Calculated properties

Q: What does r²SCAN+rVV10 give for a MgCl2 bilayer with antiparallel layers shifting laterally from AbC AcB to AbC BaC stacking order (bottom-up stacking notation, uppercase anions) (remark: this method missed its lab check)?
A: The FK-model width of a shear domain boundary is 3.70 nm.

Q: What does PBEsol on rescaled r²SCAN geometries give for an isolated 0.72 nm thick (0001) slab of TaN in P-6m2 (5 atomic planes, Ta termination on each side, ordered H adsorption on the top surface at 6.7 atoms nm⁻²) (remark: not checked against measurements)?
A: The E_ads per H atom (vs. ½ H2, negative = exothermic, ZPE excluded) is -1.46 eV.